We ran DFT-PBEsol on substitutional carbon on the nitrogen site in ordered Sc0.5In0.5N in R-3m (1/14 substitution) and found that its substitution energy is 3.63 eV.
When I substituting for Se (site 3 of 3) in Mo2SSe3 in P3m1 (1 in 12) is calculated with PBE+D3(BJ), the substitution energy is 1.38 eV.
When In substituting for Ge (site 2 of 2) in ScGe2SbTe5 in P3m1 (1 in 8) is calculated with MACE-MPA-0 (machine-learned potential) (remark: doubtful: it includes the strain energy of another functional's geometry), the substitution energy is -0.30 eV.
We ran PET-OMat-S (machine-learned potential) on substitutional phosphorus on the tellurium site (next to 3 Bi) in a sheet of GeBi2Te4 (1/16 substitution) and found that its substitution energy is 0.79 eV.
We ran PET-OMat-S (machine-learned potential) on substitutional tin on the aluminum site in In2GaAlO6 in R3 (1/4 substitution) and found that its substitution energy is 3.97 eV.
When substitutional phosphorus on the sulfur site (site 2 of 2) in ordered PbS0.75Se0.25 in R-3m (1/12 substitution) is calculated with DFT-PBE, the substitution energy is 1.78 eV.
We ran SevenNet-0 (machine-learned potential) on F substituting for O (site 2 of 7) in ScInSiGeO7 in P1 (1 in 21) and found that its substitution energy is -0.12 eV.
When Mg substituting for Al in Ag6AlBi in Pmm2 (1 in 4) is calculated with DFT-PBE, the substitution energy is -0.45 eV.
When substitutional aluminum on the silicon site (site 2 of 4) in ordered Si0.5Ge0.5 in Cm (1/16 substitution) is calculated with PET-OMat-S (machine-learned potential), the substitution energy is 0.24 eV.
We ran DFT-PBEsol on H substituting for O in RuO2 in Pa-3 (1 in 16) and found that its substitution energy is 2.99 eV.
We ran SCAN on substitutional germanium on the bismuth site in a sheet of SnBiSbSe4 (1/4 substitution) (remark: doubtful: it includes the strain energy of another functional's geometry) and found that its substitution energy is 0.65 eV.
We ran DFT-PBE on substitutional strontium on the sodium site (9-fold site) in Na6S5O in P3 (1/18 substitution) (remark: doubtful: it includes the strain energy of another functional's geometry) and found that its substitution energy is -1.76 eV.
We ran SCAN on substitutional zinc on the cobalt site in Heusler TiCo2Sn in Fm-3m (1/16 substitution) (remark: doubtful: it includes the strain energy of another functional's geometry) and found that its substitution energy is 1.35 eV.
When substitutional gallium on the aluminum site in C15 CaAl2 in Fd-3m (1/16 substitution) is calculated with DFT-PBEsol, the substitution energy is -0.22 eV.
We ran PW91 on Cl substituting for C in 2H-SiC in P63mc (1 in 18) (remark: doubtful: it includes the strain energy of another functional's geometry) and found that its substitution energy is 6.65 eV.
When Sb substituting for Sn (site 2 of 2) in Sn2Si3Ge5 in Cm (1 in 6) is calculated with MACE-MPA-0 (machine-learned potential), the substitution energy is 0.19 eV.
We ran optB86b-vdW on Zn substituting for Al in TiTaAlC in P-3m1 (1 in 8) (remark: doubtful: it includes the strain energy of another functional's geometry) and found that its substitution energy is 0.69 eV.
When C substituting for As in zinc-blende GaAs in F-43m (1 in 16) is calculated with DFT (LDA) (remark: doubtful: it includes the strain energy of another functional's geometry), the substitution energy is 2.41 eV.
We ran SevenNet-l3i5 (machine-learned potential) on substitutional oxygen on the nitrogen site (next to 4 Nb and 2 Ta) in ordered Ta0.5Nb0.5N in Pmm2 (1/16 substitution) and found that its substitution energy is -1.18 eV.
When substitutional antimony on the tin site in ordered Sn0.125Ge0.625Si0.25 in P3m1 (1/4 substitution) is calculated with rSCAN, the substitution energy is 0.52 eV.
We ran MACE-MPA-0 (machine-learned potential) on Ga substituting for Al (next to 6 Al and 8 Ru) in Ru2Al3 in I4/mmm (1 in 15) and found that its substitution energy is 0.72 eV.
When substitutional chlorine on the selenium site in MoSSe in P-6m2 (1/8 substitution) is calculated with PET-OMat-S+D3(BJ) (machine-learned potential), the substitution energy is -0.10 eV.
We ran DFT-r2SCAN on substitutional copper on the gold site in A15 Nb3Au (1/8 substitution) (remark: doubtful: it includes the strain energy of another functional's geometry) and found that its substitution energy is 0.67 eV.
We ran DFT-PBEsol on a substitutional phosphorus dopant in hexagonal diamond (C) (1/48 substitution) and found that its substitution energy is 5.92 eV.